We ran HSE06 on r²SCAN geometries on an O atom (bonded to 1 In and 3 Ga; to 1 In and 2 Ga without the defect; 3.63 Å from the defect) at an O vacancy (charge +2; the missing O was bonded to 1 In, 1 Ga and 2 Zn; nearest metals Zn at 2.2 Å, Zn at 2.4 Å, In at 2.4 Å, Ga at 3.0 Å and In at 3.6 Å) in am-InGaZnO$_4$ (remark: such values missed their lab check; a learned potential made the glass; includes a lasting rearrangement of the glass) and found that its ¹⁷O quadrupole coupling C_Q (eQV_zz/h) is 3.10 MHz.